DFT results

With PBEsol, we obtain for Y- and Nb-codoped o-ZrO2 (Pca2₁), Y at 3.12% and Nb at 3.12% of the cation sublattice (stress-free, one quasi-random Zr30YNbO64 cell, lowest unconstrained path found for polarization reversal in 32 formula units) (remark: not checked against measurements) a polarization reversal barrier of 31.9 meV per formula unit. With HSE06 on r²SCAN+rVV10 geometries, we obtain for polar orthorhombic (Pca21) ZrO2 with Gd on 6.25% of the cation sites, Ti on 3.12% of the cation sites and compensating vacancies on 1.56% of the O sites (stress-free, one quasi-random Zr29Gd2TiO63 cell, uniform polarization reversal with oxygen crossing the cation planes, through Pbcm) (remark: not checked against measurements) a polarization reversal barrier of 147.8 meV per formula unit. With HSE06 on r²SCAN+rVV10 geometries, we obtain for wurtzite GaN with 8.33% Dy on the cation sublattice (stress-free, one quasi-random Ga44Dy4N48 cell, uniform polarization reversal through the layered hexagonal structure) (remark: not checked against measurements) a polarization reversal barrier of 421.8 meV per formula unit. Calculations on polar orthorhombic ZrO2 (space group 29) with a cation-site Ce fraction of 12.5% (stress-free, one quasi-random Zr28Ce4O64 cell, uniform polarization reversal with oxygen crossing the cation planes, through Pbcm) with LDA (remark: not checked against measurements) yield a polarization reversal barrier of 133.5 meV per formula unit, an energy of the polarization-reversed state with respect to the starting state, for a fixed dopant arrangement of -0.2 meV per formula unit and a switched charge density along c divided by two (Ps) of 71.6 μC/cm2. Calculations on polar orthorhombic HfO2 (space group 29) with a cation-site Ti fraction of 6.25% ((111) film at +2% biaxial strain, one quasi-random Hf30Ti2O64 cell, lowest unconstrained path found for polarization reversal in 32 formula units) with r2SCAN (remark: not checked against measurements) yield a polarization reversal barrier of 43.4 meV per formula unit. Calculations on Gd- and Ta-codoped o-HfO2 (Pca2₁), Gd at 12.5% and Ta at 12.5% of the cation sublattice (stress-free, one quasi-random Hf24Gd4Ta4O64 cell, lowest unconstrained path found for polarization reversal in 32 formula units) with r²SCAN+rVV10 (remark: not checked against measurements) yield a polarization reversal barrier of 32.3 meV per formula unit. With r2SCAN, we obtain for polar Pca2₁ ZrO2 with cation-site Nb and anion-site N fractions of 12.5% and 6.25% respectively (stress-free, one quasi-random Zr28Nb4O60N4 cell, lowest unconstrained path found for polarization reversal in 32 formula units) (remark: not checked against measurements) a polarization reversal barrier of 33.7 meV per formula unit. With r2SCAN, we obtain for wurtzite GaN with In on 4.17% of the cation sites (stress-free, one quasi-random Ga46In2N48 cell, lowest unconstrained path found for polarization reversal in 48 formula units) (remark: not checked against measurements) a polarization reversal barrier of 112.5 meV per formula unit.